DFT results

ditantalum nitride (Ta2N) (No. 194), at the lattice parameters of Mo2N
functional: PET-MAD-S 1.6 (machine-learned potential)
remark: without LO-TO splitting
highest Γ-point phonon frequency: 703 cm-1

TiHfSSe3 (No. 156), at p = 1 GPa
functional: r²SCAN+rVV10
remark: without LO-TO splitting
highest Γ-point phonon frequency: 327 cm-1

Al7P2AsSb4 (No. 160)
functional: DFT (PBEsol)
remark: without LO-TO splitting
highest Γ-point phonon frequency: 430 cm-1

Ge2SSe3 (P-1), on the lattice of Hf2SSe3
functional: rVV10
remark: without LO-TO splitting
highest Γ-point phonon frequency: 277 cm-1